First-principles data

hybrid DFT (HSE06) run on rock-salt PbS, Pb-site Bi (Bi_Pb) (remark: further charges may be stable) finished: transition level above valence band (+1/0) = 0.81 eV, transition level below conduction band (+1/0) = 0.00 eV
DFT (r2SCAN) run on Ag2CuPS4 [I-4], neutral P-site vacancy (V_P), P-rich regime finished: formation energy = 3.30 eV
r2SCAN with HSE06 band edges run on Nd2O5S2Ti2 [I4/mmm], interstitial H (H_i), at the chemical potential limit most favorable to the defect finished: formation energy with Fermi level in mid gap = 0.85 eV
DFT (r2SCAN) run on NaCl-type BaO(100), BaO-terminated, with BaO beneath finished: surface energy = 0.40 J/m²